Simulation summary

1. SnS2 (tin sulfide), two-dimensional crystal: rev-vdW-DF2 electron affinity 5.61 eV
2. WS2 (tungsten sulfide), two-dimensional crystal, +0.5% uniaxial strain along a shortest lattice vector: HSE06 electron affinity 3.84 eV
3. AuHO2, sheet, +1.5% uniaxial strain along a shortest lattice vector, other dimensions held: LDA (remark: doubtful) electron affinity 5.04 eV
4. ZrTe2I2, two-dimensional crystal: r2SCAN electron affinity 4.30 eV
5. ordered W0.5Mo0.5Te2, two-dimensional crystal, +0.8% biaxial strain in its plane: PBEsol electron affinity 3.76 eV
6. GaTe (gallium telluride), two-dimensional crystal: r2SCAN electron affinity 3.70 eV
7. Sb2Te2Se, two-dimensional crystal, +2% biaxial strain in its plane: PBEsol electron affinity 4.37 eV
8. ordered Hf0.5Zr0.5S2, two-dimensional crystal, +1.5% biaxial strain in its plane: r2SCAN electron affinity 5.12 eV
9. ZrS2 (zirconium sulfide), two-dimensional crystal, +4% uniaxial strain along a shortest lattice vector, other dimensions held: LDA electron affinity 5.45 eV
10. CdI2 (cadmium iodide), two-dimensional crystal: r2SCAN+rVV10 electron affinity 3.66 eV
11. CdSn3O4, sheet, +1% uniaxial strain in its plane, at right angles to a shortest lattice vector: PBEsol (remark: doubtful) electron affinity 2.74 eV
12. GeSb2Se4, two-dimensional crystal, -1% uniaxial strain in its plane, at right angles to a shortest lattice vector: r2SCAN (remark: doubtful) electron affinity 4.61 eV
13. TaReSe4, sheet: r2SCAN electron affinity 4.10 eV
14. ZrSe3 (zirconium selenide), two-dimensional crystal: r2SCAN electron affinity 4.99 eV
15. GeSe, two-dimensional crystal, +1.6% uniaxial strain in its plane, at right angles to a shortest lattice vector, other dimensions held: PBE (remark: doubtful) electron affinity 3.82 eV
16. TiS2 (titanium sulfide), two-dimensional crystal, on the lattice of SnS2: HSE06 electron affinity 5.36 eV